Computed values

compound; system; method; remark; result
the aqueous cleavage of the Si-O bond of SiH(GeH3)2-OH (a cluster model of SiGe) by OH⁻; 3 further explicit waters, etchant at 1 mol/L, associative path; PBE0-D3(BJ)/SMD//B3LYP-D4; this method missed its lab check; "Gibbs energy of activation at 25 °C taken as the largest increase from the reactants or any preceding minimum 61.7 kJ/mol; log10 of the Eyring rate constant per bond (s⁻¹) at 25 °C and 1 M etchant 2.0"
the aqueous cleavage of the In-As bond of In(OH)2(H2O)-AsH2 (a cluster model of InAs) by OH⁻; no further explicit waters, etchant at 1 mol/L, hydrolysis; LC-ωPBE-D3(BJ)/SMD//B3LYP-D4; "this method missed its lab check; the metal has fewer neighbors than in many solids, so may react far more easily than its film; the metal may hold too few waters; with so few waters the barrier may be far off; ωB97M-V's barriers on metals are below measured ones"; "Gibbs energy of activation at 25 °C taken as the largest increase from the reactants or any preceding minimum 103.4 kJ/mol; log10 of the Eyring rate constant per bond (s⁻¹) at 25 °C and 1 M etchant -5.3"
cleavage of the Si-H bond of SiH₂(GeH₃)-H (a cluster model of SiGe) by OH⁻ with N(CH₃)₄⁺ in aqueous solution; 3 additional explicit water molecules, 1 M preassociated etchant, alternative associative pathway, not the lowest path found; PBE0-D3(BJ)/SMD//B3LYP-D4; this method missed its lab check; Gibbs energy of activation at 25 °C taken as the largest increase from the reactants or any preceding minimum 66.7 kJ/mol
the aqueous oxidation of the Si-H bond of Si(GeH3)F2-H (a cluster model of SiGe) by HO2⁻; 3 further explicit waters, etchant at 1 mol/L, multistep oxidation; ωB97M-V/C-PCM//B3LYP-D4; "this method missed its lab check; probably too high, as this functional overestimates saddles with a long O-O bond"; "free energy of activation ΔG_act (25 °C, max. rise from reactants or any prior minimum, even off-path) 85.9 kJ/mol; log10 of the Eyring rate constant per bond (s⁻¹) at 25 °C and 1 M etchant -2.3"
the aqueous cleavage of the Si-H bond of Si(OH)3-H by water (helped by NH3); 3 further explicit waters, etchant at 1 mol/L, an alternative to the lowest path found, associative path; ωB97M-V/C-PCM//B3LYP-D4; this method missed its lab check; Gibbs energy of activation at 25 °C taken as the largest increase from the reactants or any preceding minimum 85.1 kJ/mol
H₃PO₄-induced splitting of WO₂(OH)-OWO₂OH (WO₃ model cluster) at its W–O bond under aqueous conditions; 4 additional explicit water molecules, 1 M etchant, pathway in which the metal first binds the incoming group; r2SCAN-D4/SMD//B3LYP-D4; "this method missed its lab check; B3LYP-D4 and ωB97M-V disagree, so the saddle may be misplaced; the metal has fewer neighbors than in many solids, so may react far more easily than its film; the metal may hold too few waters; ωB97M-V's barriers on metals are below measured ones; forms with a further bridge, which can be much lower, were left out"; "Gibbs energy of activation at 25 °C taken as the largest increase from the reactants or any preceding minimum 46.7 kJ/mol; log10 of the Eyring rate constant per bond (s⁻¹) at 25 °C and 1 M etchant 4.6"
the aqueous cleavage of the Si-C bond of Si(CH3)(OH)2-CH3 (a cluster model of a low-k organosilicate) by water; 3 further explicit waters, in pure water, an alternative to the lowest path found, direct path with no adduct; ωB97M-V/C-PCM//B3LYP-D4; this method missed its lab check; Gibbs energy of activation at 25 °C taken as the largest increase from the reactants or any preceding minimum 232.7 kJ/mol
the aqueous cleavage of the Si-Si bond of SiH2(SiH3)-SiH3 (a cluster model of silicon) by HF2⁻; no further explicit waters, etchant at 1 mol/L, an alternative to the lowest path found, direct path with no adduct; ωB97M-V/C-PCM//B3LYP-D4; "this method missed its lab check; with so few waters the barrier may be far off"; Gibbs energy of activation at 25 °C taken as the largest increase from the reactants or any preceding minimum 75.1 kJ/mol
aqueous HO₂⁻ etching of the Ti-N bond in TiF₃-NHTi(OH)₃, the O-O bond of the etchant unbroken (cluster model of oxidised TiN_x surfaces); 3 additional explicit water molecules, 1 M etchant, pathway in which the metal first binds the incoming group; ωB97M-V/C-PCM//B3LYP-D4; "this method missed its lab check; the metal has fewer neighbors than in many solids, so may react far more easily than its film; the metal may hold too few waters; ωB97M-V's barriers on metals are below measured ones; forms with a further bridge, which can be much lower, were left out"; "Gibbs energy of activation at 25 °C taken as the largest increase from the reactants or any preceding minimum 37.0 kJ/mol; log10 of the Eyring rate constant per bond (s⁻¹) at 25 °C and 1 M etchant 6.3"
H₂F₃⁻ attack on cluster-modeled low-k organosilicate (Si(CH₃)(OH)₂-OSi(OH)₃) in water with Si-O bond rupture; microsolvated by 3 extra waters, 1 mol/L etchant, associative route; ωB97M-V/C-PCM//B3LYP-D4; this method missed its lab check; "Gibbs energy of activation at 25 °C taken as the largest increase from the reactants or any preceding minimum 68.1 kJ/mol; log10 of the Eyring rate constant per bond (s⁻¹) at 25 °C and 1 M etchant 0.9"
cleavage of the Si–N bond in the cluster model Si(OSiH₃)₂(NH₂)–NHSiH₃ of silicon oxynitride by HF with H₃PO₄ in water; 3 additional explicit water molecules, 1 M preassociated etchant, alternative associative pathway, not the lowest path found; ωB97M-V/SMD//B3LYP-D4; "this method missed its lab check; a structure keeps a stray imaginary mode; ωB97M-V's Si-N barriers are far below those from measured etch rates"; Gibbs energy of activation at 25 °C taken as the largest increase from the reactants or any preceding minimum 71.3 kJ/mol
aqueous cleavage of the Si-As bond of SiH2(OH)-AsH2 (a cluster model of arsenic-doped silicon) by HF with H3O⁺; reactants plus 3 explicit H2O, preformed etchant complex conc. 1 M, associative mechanism; PBE0-D3(BJ)/SMD//B3LYP-D4; this method missed its lab check; "Gibbs energy of activation at 25 °C taken as the largest increase from the reactants or any preceding minimum 52.5 kJ/mol; per-bond log10 TST rate (rate in s⁻¹) for 1 M preassociated etchant at T = 25 °C 3.6"
hydrolysis of the Si–O bond of Si(OH)₃-OH in aqueous solution; A-type (associative) path, +1 explicit H2O, neat water; ωB97M-V/C-PCM//B3LYP-D4; this method missed its lab check; "Gibbs energy of activation at 25 °C taken as the largest increase from the reactants or any preceding minimum 108.1 kJ/mol; log10 k (Eyring, per bond, k in s⁻¹, 25 °C, pure water) -6.1"
the aqueous cleavage of the Si-Si bond of SiH3-SiH3 (a cluster model of silicon) by F⁻; 6 further explicit waters, etchant at 1 mol/L, associative path; LC-ωPBE-D3(BJ)/SMD//B3LYP-D4; "this method missed its lab check; rough, as its top isn't a saddle"; "Gibbs energy of activation at 25 °C taken as the largest increase from the reactants or any preceding minimum 104.1 kJ/mol; log10 of the Eyring rate constant per bond (s⁻¹) at 25 °C and 1 M etchant -5.4"
the aqueous cleavage of the Si-N bond of SiF3-NHSiF3 (a cluster model of silicon nitride) by H3PO4; 3 further explicit waters, etchant at 1 mol/L, associative path; PBE0-D3(BJ)/SMD//B3LYP-D4; "this method missed its lab check; ωB97M-V's Si-N barriers are far below those from measured etch rates"; "Gibbs energy of activation at 25 °C taken as the largest increase from the reactants or any preceding minimum 45.2 kJ/mol; log10 of the Eyring rate constant per bond (s⁻¹) at 25 °C and 1 M etchant 4.9"
Si–N bond cleavage in Si(OH)₃-N(CH₃)SiH₃ (a cluster model of SiCN) by F⁻ in aqueous solution; microsolvated by 3 extra waters, 1 mol/L etchant, associative route; LC-ωPBE-D3(BJ)/SMD//B3LYP-D4; "this method missed its lab check; ωB97M-V's Si-N barriers are far below those from measured etch rates"; "Gibbs energy of activation at 25 °C taken as the largest increase from the reactants or any preceding minimum 66.4 kJ/mol; log10 of the Eyring rate constant per bond (s⁻¹) at 25 °C and 1 M etchant 1.2"
rupture of the Si–O linkage of Si(OSiH₃)(OH)₂-OH (a molecular model of SiO₂) on attack by HF together with HCl in water; reactants plus 3 explicit H2O, preformed etchant complex conc. 1 M, associative mechanism; PBE0-D3(BJ)/SMD//B3LYP-D4; this method missed its lab check; "Gibbs energy of activation at 25 °C taken as the largest increase from the reactants or any preceding minimum 60.6 kJ/mol; per-bond log10 TST rate (rate in s⁻¹) for 1 M preassociated etchant at T = 25 °C 2.2"
Ge(SiH₃)(OH)₂–SiH₃ + H2O (aqueous Ge–Si cleavage, SiGe cluster model); 6 additional explicit water molecules, pure water, direct pathway without an adduct; ωB97M-V/C-PCM//B3LYP-D4; "this method missed its lab check; ωB97M-V's barriers for Ge and SiGe are far above those from measured etch rates"; "Gibbs energy of activation at 25 °C taken as the largest increase from the reactants or any preceding minimum 157.2 kJ/mol; log10 k (Eyring, per bond, k in s⁻¹, 25 °C, pure water) -14.7"
breaking of the Si-Ge bond in a cluster model of SiGe, SiH₂(OH)-GeH₃, by HF with H₃O⁺ participation in the aqueous phase; reactants plus 3 explicit H2O, preformed etchant complex conc. 1 M, associative mechanism; r2SCAN-D4/SMD//B3LYP-D4; "this method missed its lab check; ωB97M-V's barriers for Ge and SiGe are far above those from measured etch rates"; "Gibbs energy of activation at 25 °C taken as the largest increase from the reactants or any preceding minimum 84.8 kJ/mol; per-bond log10 TST rate (rate in s⁻¹) for 1 M preassociated etchant at T = 25 °C -2.1"
wet chemical oxidation of the Si-Si bond in silicon (cluster model SiH(OH)₂-SiH₃) by aqueous ClO⁻; 3 additional H2O treated explicitly, etchant at 1 mol dm⁻³, oxidation in one elementary step as an alternative to the lowest route found; LC-ωPBE-D3(BJ)/SMD//B3LYP-D4; "this method missed its lab check; rough, as a constrained structure stands in for a saddle; only the oxidant's O transfer was searched, and its Cl transfer may be much faster"; Gibbs energy of activation at 25 °C taken as the largest increase from the reactants or any preceding minimum 48.0 kJ/mol
aqueous oxidation of the Si-P bond of Si(OH)3-PH2 (a cluster model of phosphorus-doped silicon) by HO2⁻; stepwise oxidative pathway, 1 M etchant, 3 added explicit waters; ωB97M-V/SMD//B3LYP-D4; this method missed its lab check; "Gibbs energy of activation at 25 °C taken as the largest increase from the reactants or any preceding minimum 50.8 kJ/mol; log10 of the Eyring rate constant per bond (s⁻¹) at 25 °C and 1 M etchant 3.9; log k_2 (Eyring, per bond, k_2 in M⁻¹ s⁻¹, 25 °C, infinite dilution) 7.3"
H₃PO₄-induced splitting of Si(OH)₃-OSi(OH)₃ (SiO₂ model cluster) at its Si–O bond under aqueous conditions; microsolvated by 4 extra waters, 1 mol/L etchant, associative route; LC-ωPBE-D3(BJ)/SMD//B3LYP-D4; this method missed its lab check; "Gibbs energy of activation at 25 °C taken as the largest increase from the reactants or any preceding minimum 68.2 kJ/mol; log10 of the Eyring rate constant per bond (s⁻¹) at 25 °C and 1 M etchant 0.8"
aqueous cleavage of the Si-C bond of Si(OH)-CH2 at a corner of the cage Si4(CH2)6, whose other corners bear H (a cluster model of SiC) by acid hydrolysis with H3O⁺; 3 extra explicit H2O, [etchant] = 1 M, direct, adduct-free alternative to the lowest pathway found; PBE0-D3(BJ)/SMD//B3LYP-D4; "this method missed its lab check; probably too high, as the hydronium must stay beside the bond"; Gibbs energy of activation at 25 °C taken as the largest increase from the reactants or any preceding minimum 161.0 kJ/mol
Si–N bond cleavage in the silicon nitride cluster model Si(NH₂)(OH)₂-NH₂ by HF with HCl in aqueous solution; reactants plus 3 explicit H2O, preformed etchant complex conc. 1 M, associative mechanism; DLPNO-CCSD(T)/CBS//B3LYP-D4 plus ωB97M-V/SMD solvation; "this method missed its lab check; ωB97M-V's Si-N barriers are far below those from measured etch rates"; "Gibbs energy of activation at 25 °C taken as the largest increase from the reactants or any preceding minimum 42.7 kJ/mol; per-bond log10 TST rate (rate in s⁻¹) for 1 M preassociated etchant at T = 25 °C 5.3"
H₃PO₄-mediated cleavage of the Si–N bond in the Si-rich SiN_x cluster Si(SiH₃)₃–NHSiH₃ in aqueous solution; 3 extra explicit H2O, [etchant] = 1 M, direct route, no adduct; LC-ωPBE-D3(BJ)/SMD//B3LYP-D4; "this method missed its lab check; rough, as its top isn't a saddle; ωB97M-V's Si-N barriers are far below those from measured etch rates"; "Gibbs energy of activation at 25 °C taken as the largest increase from the reactants or any preceding minimum 52.4 kJ/mol; log10 of the Eyring rate constant per bond (s⁻¹) at 25 °C and 1 M etchant 3.6"
aqueous oxidation of the Si-Si bond of SiF3-SiF3 (a cluster model of silicon) by peracetic acid; 1 M etchant, 3 extra explicit solvent waters, competing path to the lowest found, oxidation in multiple steps; ωB97M-V/SMD//B3LYP-D4; this method missed its lab check; Gibbs energy of activation at 25 °C taken as the largest increase from the reactants or any preceding minimum 27.4 kJ/mol
the aqueous cleavage of the Si-H bond of SiH(NH2)2-H (a cluster model of hydrogen-rich nitride or polysilazane) by OH⁻; 3 further explicit waters, etchant at 1 mol/L, an alternative to the lowest path found, associative path; DLPNO-CCSD(T)/CBS//B3LYP-D4 plus ωB97M-V/SMD solvation; this method missed its lab check; Gibbs energy of activation at 25 °C taken as the largest increase from the reactants or any preceding minimum 73.0 kJ/mol
Si–N bond cleavage in the silicon nitride cluster model SiH(OH)₂-NHSiH₃ by HF with HCl in aqueous solution; reactants plus 3 explicit H2O, preformed etchant complex conc. 1 M, associative mechanism; ωB97M-V/C-PCM//B3LYP-D4; "this method missed its lab check; ωB97M-V's Si-N barriers are far below those from measured etch rates"; "Gibbs energy of activation at 25 °C taken as the largest increase from the reactants or any preceding minimum 18.3 kJ/mol; per-bond log10 TST rate (rate in s⁻¹) for 1 M preassociated etchant at T = 25 °C 9.6"
the aqueous oxidation of the Si-C bond of Si(OH)2F-CH2SiH3 (a cluster model of SiC or SiCO) by HO2⁻; 3 further explicit waters, etchant at 1 mol/L, multistep oxidation; r2SCAN-D4/SMD//B3LYP-D4; this method missed its lab check; "Gibbs energy of activation at 25 °C taken as the largest increase from the reactants or any preceding minimum 69.3 kJ/mol; log10 of the Eyring rate constant per bond (s⁻¹) at 25 °C and 1 M etchant 0.6"
aqueous-phase Si-O bond-breaking reaction between the H₂F₃⁻ anion and Si(OH)F₂-OH; 3 additional explicit waters, etchant concentration 1 mol/L, associative mechanism, alternative to the lowest-energy path located; ωB97M-V/C-PCM//B3LYP-D4; this method missed its lab check; Gibbs energy of activation at 25 °C taken as the largest increase from the reactants or any preceding minimum 35.5 kJ/mol
Si–N bond cleavage by H₃PO₄ together with H₃O⁺ in the silicon nitride cluster model Si(OH)₃-NH₂ in aqueous solution; reactants plus 3 explicit H2O, preformed etchant complex conc. 1 M, associative mechanism; ωB97M-V/C-PCM//B3LYP-D4; "this method missed its lab check; ωB97M-V's Si-N barriers are far below those from measured etch rates"; "Gibbs energy of activation at 25 °C taken as the largest increase from the reactants or any preceding minimum 25.7 kJ/mol; per-bond log10 TST rate (rate in s⁻¹) for 1 M preassociated etchant at T = 25 °C 8.3"
OH⁻-mediated ring-opening rupture of the Si-Si bond SiH(OH)-SiH₂ in SiH(OH)(SiH₂)₅ in aqueous solution, a cluster model of a-Si; microsolvated by 3 extra waters, 1 mol/L etchant, associative route; ωB97M-V/C-PCM//B3LYP-D4; this method missed its lab check; "Gibbs energy of activation at 25 °C taken as the largest increase from the reactants or any preceding minimum 47.1 kJ/mol; log10 of the Eyring rate constant per bond (s⁻¹) at 25 °C and 1 M etchant 4.5"